oxygen vacancy (V_O) in the vicinity of the SiO$_{2}$/Si(110) interface, 5.5 Å deep in the a-SiO$_{2}$ layer measured from interface 2, bonded to 2 Si by HISS (remark: one site in one model; one charge is only metastable; not converged with the cell's size; the same calculation in HSE06 missed its lab check) -> energy of the +2/+1 charge transition level above the valence-band maximum of silicon -0.12 eV, energy of the +2/0 charge transition level above the valence-band maximum of silicon -0.64 eV